cubic AlFeHfPt (No. 216) by DFT-PBEsol → E_form -0.70 eV/atom
orthorhombic Au₄LiPd₂ (No. 71) by DFT-PBEsol → E_form -0.22 eV/atom
monoclinic Hf₂Se₁₀V₂Zr (No. 12), sheet, layer number N = 1 by rVV10 → E_form -0.88 eV/atom
trigonal CrFe₃Sb₄ (No. 164) by MACE-MPA-0 (machine-learned potential) → E_form 0.05 eV/atom
InHfZr4N4 (Cm) by DFT-PBEsol → E_form -1.02 eV/atom
hexagonal N₃Nb₂Ti (No. 187) by DFT-r2SCAN → E_form -1.42 eV/atom
ZnIr2Sn2 (P-3m1) by r²SCAN+rVV10 → E_form -0.24 eV/atom
rhombohedral Au₃BiMg₄ (No. 166) by r²SCAN+SOC (remark: doubtful: it includes the strain energy of another functional's geometry) → E_form -0.45 eV/atom
tetragonal CaPt₂Y (No. 123) by DFT-r2SCAN → E_form -1.16 eV/atom
monoclinic O₈Sr₂Zr₃ (No. 12) by DFT-PBEsol → E_form -3.36 eV/atom
IrRh2Co3Ni2 (C2/m) by BEEF-vdW (remark: doubtful: it includes the strain energy of another functional's geometry) → E_form 0.05 eV/atom
orthorhombic AgMo₆ (No. 69) by BEEF-vdW (remark: doubtful: it includes the strain energy of another functional's geometry) → E_form 0.15 eV/atom
monoclinic CoIr₇Ru₄ (No. 5) by r²SCAN+rVV10 (remark: doubtful: it includes the strain energy of another functional's geometry) → E_form 0.01 eV/atom
AlSiTe (R-3m), sheet, 1 layer by DFT-HSE06 (remark: doubtful: it includes the strain energy of another functional's geometry) → E_form -0.33 eV/atom
Zn3Hg3Se4Te2 (Cm) by MACE-MPA-0 (machine-learned potential) → E_form -0.40 eV/atom
tetragonal Pd₃Te (No. 82) by r²SCAN-L (remark: doubtful: it includes the strain energy of another functional's geometry) → E_form -0.20 eV/atom